According to r2SCAN meta-GGA, Li3In2Se4F in R-3m has a density of 4.48 g/cm3, a formation energy with respect to competing phases of 151 meV/atom and an atomization energy per atom of 3.38 eV atom⁻¹.
At the r2SCAN meta-GGA level, NaAuHfO3 in C2/m shows a computed minimum direct band gap of 2.29 eV.